First-principles data

At the r2SCAN level, Mg2Pd2Au [Cmc2_1] shows a DOS(EF) (with SOC) of 0.26 per eV per atom.
At the r2SCAN level, Sc2NiSn6 [Cmmm] shows a DOS(EF) (with SOC) of 0.32 per eV per atom.
According to r2SCAN+rVV10, MnPdTe4 [C2/m] has a DOS(EF) (with SOC) of 0.41 per eV per atom.
At the r2SCAN level, GdY2PdPt2In3 [Amm2] shows a DOS(EF) (with SOC) of 0.59 per eV per atom.